## InGaZnO4 in a low-density amorphous state at 5.24 g/cm³, Ga atom (bonded to 4 O; 3.54 Å from the defect) at interstitial H (charge -1; as a hydroxyl; nearest metals In at 2.6 Å, Zn at 2.6 Å, Ga at 3.0 Å, Ga at 3.0 Å and Ga at 3.1 Å)
LAK on r2SCAN geometries results
remark: such values missed their lab check; a learned potential made the glass; metals trap two of the electrons, and in HSE06 such forms are almost never as stable as charge +1
quadrupole coupling C_Q of ⁷¹Ga: -4.3 MHz